Simulation summary

An ordered monolayer of the thiol C18H38S (R-SH → RS* + ½ H2, R = octadecyl) on pristine Cu(110) (surface density 5.58 molecules per nm², 1 in each cell) was studied in rev-vdW-DF2 (remark: this kind of calculation missed its lab check; without the metal adatoms that real thiolates bind; such changes were mostly too negative; a thicker slab binds a little more weakly), where its work function difference (coated minus uncoated) equals -0.98 eV.

Within BEEF-vdW on rev-vdW-DF2 geometries, an ordered monolayer of the thiol C18H38S (R-SH → RS* + H*, R = octadecyl, H* on a surface anion) on unfunctionalized RuO$_2$(110) (surface density 5.1 molecules per nm², 2 in each cell) (remark: this kind of calculation missed its lab check; r2SCAN+rVV10's magnetism here may be an artefact; such changes were mostly too negative; without spin, though the layer may be magnetic) is found to have a work function difference (coated minus uncoated) of -2.00 eV.

Within BEEF-vdW on rev-vdW-DF2 geometries, an ordered monolayer of the phosphonic acid C7H9O3P (R-PO(OH)2 → RPO3H* + ½ H2, R = benzyl) on unfunctionalized NiAl(110) (surface density 3.46 molecules per nm², 2 in each cell) (remark: this kind of calculation missed its lab check; such changes were mostly too negative) is found to have a work function difference (coated minus uncoated) of -1.40 eV.

An ordered monolayer of the phosphonic acid C11H23O3P (R-PO(OH)2 → RPO3H* + ½ H2, R = undec-10-enyl) on pristine Ag(111) (surface density 4.63 molecules per nm², 1 in each cell) was studied in optB88-vdW on rev-vdW-DF2 geometries (remark: this kind of calculation missed its lab check; such changes were mostly too negative; noisy by about 0.05 eV), where its work function difference (coated minus uncoated) equals -0.43 eV.

Within BEEF-vdW on rev-vdW-DF2 geometries, an ordered monolayer of the carboxylic acid C7H5F9O2 (R-COOH → RCOO* + ½ H2, R = 1H,1H,2H,2H-perfluorohexyl) on pristine Ni(111) (surface density 3.21 molecules per nm², 1 in each cell) (remark: this kind of calculation missed its lab check; such changes were mostly too negative) is found to have a work function difference (coated minus uncoated) of 0.76 eV.

Within BEEF-vdW on rev-vdW-DF2 geometries, an ordered monolayer of the silanetriol C6H3F5O3Si (O-H* + R-Si(OH)3 → O-Si(OH)2R* + H2O, R = pentafluorophenyl) on OH-terminated α-Al$_2$O$_3$(0001) with a bridging OH density of 15.3 nm⁻² (surface density 2.56 molecules per nm², 1 in each cell) (remark: this kind of calculation missed its lab check; such changes were mostly too negative; the silanes aren't cross-linked) is found to have a ΔWF upon coating (vacuum-level offset, band bending not included) of 2.16 eV.

An ordered monolayer of the thiol C12H26S (R-SH → RS* + ½ H2, R = dodecyl) on bare RuAl(110) (5.32 molecules per nm², 2 per cell) was studied in BEEF-vdW on rev-vdW-DF2 geometries (remark: this kind of calculation missed its lab check; r2SCAN+rVV10's magnetism here may be an artefact; such changes were mostly too negative), where its work function difference (coated minus uncoated) equals -1.31 eV.

Within r2SCAN+rVV10 on rev-vdW-DF2 geometries, an ordered monolayer of the carboxylic acid C7H5F9O2 (R-COOH → RCOO* + H*, R = 1H,1H,2H,2H-perfluorohexyl, H* on a surface anion) on (001) face of bare monoclinic HfO$_2$ (surface density 3.79 molecules per nm², 1 in each cell) (remark: this kind of calculation missed its lab check; such changes were mostly too negative; the surface may rebuild to a lower form; includes a rearrangement of the surface) is found to have a ΔWF upon coating (vacuum-level offset, band bending not included) of -0.05 eV.

Within rev-vdW-DF2, an ordered monolayer of the phosphonic acid C4H11O3P (R-PO(OH)2 → RPO3H* + ½ H2, R = butyl) on bare Nb(110) (3.72 molecules per nm², 2 per cell) (remark: this kind of calculation missed its lab check; such changes were mostly too negative) is found to have a work function difference (coated minus uncoated) of -2.06 eV.

Within rev-vdW-DF2, an ordered monolayer of the amine C10H6F17N (R-NH2 → RNH2*, R = 1H,1H,2H,2H-perfluorodecyl) on pristine Co(0001) (surface density 3.81 molecules per nm², 2 in each cell) (remark: this kind of calculation missed its lab check; such changes were mostly too negative) is found to have a work function difference (coated minus uncoated) of -1.57 eV.

Within r2SCAN+rVV10 on rev-vdW-DF2 geometries, an ordered monolayer of the alcohol C8H18O (R-OH → RO* + H*, R = octyl, H* on a surface anion) on bare monoclinic ZrO2(-111) (4.51 molecules per nm², 2 per cell) (remark: this kind of calculation missed its lab check; such changes were mostly too negative; protons moved, so the layer isn't quite the equation's product) is found to have a ΔWF upon coating (vacuum-level offset, band bending not included) of -1.49 eV.

An ordered monolayer of the alcohol C8H18O (R-OH → RO* + ½ H2, R = octyl) on pristine Ta(110) (surface density 5.21 molecules per nm², 2 in each cell) was studied in r2SCAN+rVV10 on rev-vdW-DF2 geometries (remark: this kind of calculation missed its lab check; such changes were mostly too negative), where its work function difference (coated minus uncoated) equals -2.81 eV.